First-principles data

Calculations on Hf₇As₄ (space group C2/m, #12) with r2SCAN yield a magnetisation of 0.031 T and a spin polarisation at Fermi level of 1 %. With r2SCAN, we obtain for CaRhF₆ (space group R3̄, #148) a magnetisation of 0.10 T. With r2SCAN, we obtain for FeNiIr₄Ga₂ (space group P4/mmm, #123) a magnetisation of 0.70 T and a spin polarisation at Fermi level of -64 %. With r2SCAN+U, we obtain for Cs₂NaCeCl₆ (space group Fm3̄m, #225) a magnetisation of 0.035 T.